At the BEEF-vdW level, a Va_Al^{×} center in AlZn3 in I4/mmm, #139 (32-atom simulation cell) shows an electronic density of states near the Fermi level (within about 0.4 eV) of 0.331 states/eV per atom.
According to LDA, Ba substituting for La (site 3 of 4) in LaP2 in Cc (1 in 8) (remark: doubtful: it includes the strain energy of another functional's geometry) has a substitutional energy of 1.94 eV.
According to PBEsol, Al2FeMn in Cmcm, #63 has a lattice parameter a of 5.902 Å, a length of lattice vector b of 5.589 Å and a cell parameter along the c axis of 5.828 Å.
According to HSE06, an AlCu3Ti2(10-10) slab in P6_3/mmc, #194 (4.3 Å thick) has a magnetization M of 0.65 μ_B/atom.
According to PBEsol, an Al2ZnY8(100) slab in C2/m, #12 (8.8 Å thick) has a γ_surf of 1.33 J m⁻².
According to PBEsol, Cu3PtYLa3 in Pmm2, #25 has a mean atomic volume of 23.2 Å³ per atom.
At the PBEsol level, a Ga_Mg^{×} center in Ga3LaMg4 in P4/mmm, #123 (32-atom supercell, elemental reference states) shows an E_f of -0.13 eV.
At the optB88-vdW level, BiIn2LiSeS in Imm2, #44 shows a mean atomic volume of 29.6 Å³ per atom.